[r2SCAN shifted to the HSE06 gap] triclinic Na4ReO5 (sodium rhenium oxide) in P-1: refractive index n for 589 nm light polarised at 36° to the c axis = 1.20, refractive index at 589 nm in a direction 14° from the b axis = 1.84, principal refractive index at 589 nm (26° from a) = 1.93